Cu₂Al₂S₃Te [No. 5], under biaxial strain of +2.25% in the (100) plane, other dimensions fixed by PBEsol (remark: doubtful) => static k value 10.2
YNi₂GeP [No. 107] by HSE12s => near-Fermi-level density of states (DOS, window half-width ≈ 0.2 eV) 0.310 states/eV per atom